First-principles data

Measurements on TiSi2 (Fddd) find a formation enthalpy of -42.9 kcal/mol (orthorhombic). With optB86b-vdW, we obtain for C54 TiSi$_{2}$ (Fddd, orthorhombic) a formation energy of -0.56 eV per atom.
Calculations on Th3P4-type Nd$_{3}$Te$_{4}$ with r2SCAN yield a formation energy of -1.68 eV per atom.
With revPBE, we obtain for CuLaOTe (P4/nmm, tetragonal) a formation energy of -1.82 eV per atom.
With BLYP, we obtain for BaEr2ZnO5 (Pnma) a formation energy of -2.99 eV per atom.
Calculations on ω-WB$_{2}$ with PBEsol yield a formation energy of -0.38 eV per atom.
Experiment gives Na3AlF6 (P21/c) a formation enthalpy of -3317 kJ/mol (monoclinic, 298.15 K). Calculations on Na3AlF6 (P21/c) with r2SCAN yield a formation energy of -3.42 eV per atom.
Experiment gives ZrC (Fm-3m) a formation enthalpy of -202 kJ/mol (cubic, 298 K). With PBE+D3, we obtain for rocksalt ZrC a formation energy of -0.92 eV per atom.
Calculations on CeRh$_{3}$ intermetallic (Pm$\bar{3}$m, cubic) with r2SCAN0 yield a formation energy of -0.72 eV per atom.